Calculated properties

triclinic Ni₂Mn₃Ti(PO₄)₆ (#1) by r2SCAN+U → electron effective mass 1.30 m0
rhombohedral Rb₃AuTe₂ (#167) by r2SCAN+rVV10 → energy offset between the first and second valence bands 0.00 eV
RbBiCu2Cl6 (R-3) by r2SCAN + SOC → valence-band spin-splitting energy 0.00 meV, valence-band linear Rashba/Dresselhaus spin-splitting coefficient 0.00 eV Å, CB spin splitting 0.00 meV, spin-splitting coefficient α for conduction electrons 0.00 eV Å
PrSmCl3 (C2/m) by r2SCAN+rVV10 → mh* (4° from a) 1.6 m0, b-axis hole mass mh,b 1.8 m0, valence-band hole effective mass at an angle of 4° to the reciprocal axis c* 12 m0
monoclinic SRO (#12) by HSE06 → calculated minimum direct band gap 1.83 eV, calculated electronic band gap Eg with SOC included 1.71 eV; vs measured: SrRuO3 (phase not stated): band gap 0 eV (metallic, no gap)
monoclinic sodium tetrafluoroberyllate (#14) by r2SCAN → ⟨q_Bader⟩(Na) 0.91 e, ⟨q_Bader⟩(Be) 1.78 e, ⟨q_Bader⟩(F) -0.90 e
K3AsBr6 (P21/c) by r2SCAN+rVV10 → formation enthalpy -1.37 eV/atom
tetragonal Sc₅Zn₄Ga (#123) by r2SCAN → Fermi-level DOS projected onto Sc 3d orbitals (per eV per Sc atom) 1.12, Fermi-level DOS projected onto Zn 3d orbitals (per eV per Zn atom) 0.020, Fermi-level DOS projected onto Ga 4s orbitals (per eV per Ga atom) 0.015, Fermi-level DOS projected onto Ga 4p orbitals (per eV per Ga atom) 0.20
rhombohedral Cu₃Rh₃S₈ (#166) by r2SCAN → bare plasma frequency ωpl 1.61 eV, vF,rms 1.30 ×10⁵ m/s, figure of merit ρ0λ 28.1 ×10⁻¹⁶ Ω m², lowest plasma frequency ωp 1.21 eV, max. plasma freq. 1.78 eV, best-axis ρλ 23.4 ×10⁻¹⁶ Ω m²
orthorhombic Ti₃Bi (#63) by r2SCAN → calculated bandgap 0.00 eV; vs measured: Ti3Bi (phase not stated): band gap 0 eV (a metal, no gap)
hexagonal SrCu₂Ga (#194) by r2SCAN → bare plasma frequency ωpl 5.69 eV, vF,rms 8.03 ×10⁵ m/s, figure of merit ρ0λ 13.4 ×10⁻¹⁶ Ω m², lowest plasma frequency ωp 2.38 eV, max. plasma freq. 6.76 eV, best-axis ρλ 9.85 ×10⁻¹⁶ Ω m²
tetragonal ZnIn₂ (#140) by r2SCAN → average volume per atom 22.1 Å³ per atom
tetragonal Ba₂AgAu₄Sb₃ (#115) by HSE06 → calculated electronic band gap Eg with SOC included 0.00 eV
Sr2HgUS5 (Cmc21) by r2SCAN+rVV10 → ΔE_hull 25 meV atom⁻¹, E_coh 4.65 eV/atom, ρ 5.81 g/cm³
Li3NdEr2Se6 (C2/m) by r2SCAN → average volume per atom 23.4 Å³ per atom
trigonal Sc₄Pt₂Ag₃ (#164) by r2SCAN → bulk resistivity times mean free path along the axis where the product is largest 29.5 ×10⁻¹⁶ Ω m²
Gd2CoZnAs2O2 (P-4m2) by r2SCAN shifted to the HSE06 gap → static refractive index n(0) 3.04, ε∞ 9.24, n(589 nm) 3.73, long-wavelength birefringence 0.447, optical anisotropy Δn (589 nm) 0.947, optical absorption edge at 1 μm⁻¹ (direct transitions only) 1.82 eV
tetragonal CsRb₃H₄ (#139) by r2SCAN+rVV10 shifted to the HSE06 gap → optical absorption edge at 1 μm⁻¹ (direct transitions only) 3.53 eV, calculated onset energy in excess of the band gap Eg 0.11 eV, optical absorption edge at 10 μm⁻¹ (direct transitions only) 3.99 eV, direct absorption coefficient at 589 nm 0.00 per μm, theoretical maximum power conversion efficiency of a 0.5 μm thick solar cell from direct absorption 1.2 %
tetragonal Cs₂Pd₄U₆S₁₇ (#128) by r2SCAN → ΔE_hull 0.0 meV atom⁻¹, E_coh 4.95 eV/atom, ρ 6.23 g/cm³, ΔEf with SOC -1.476 eV/atom
monoclinic Ca₂Sc₃S₆ (#12) by r2SCAN → stiffness coefficient c11 131 GPa, stiffness coefficient c12 34.8 GPa, stiffness coefficient c13 38.4 GPa, stiffness coefficient c22 133 GPa, stiffness coefficient c23 38.8 GPa, stiffness coefficient c33 116 GPa
C18H22NiO14 (P-1) by r2SCAN+rVV10 → electron effective mass along a 2.1 m0, conduction-band effective mass at 6° to the b direction 8.4 m0
triclinic LiTaTe₃O₁₂ (#1) by HSE06 → calculated electronic band gap Eg with SOC included 3.50 eV
monoclinic La₆Au₂C (#14) by r2SCAN → electron population outside the atomic regions per formula unit 0.16
PtAg6Au (P4/mmm) by r2SCAN → density of states at the Fermi level with spin-orbit coupling 0.22 per eV per atom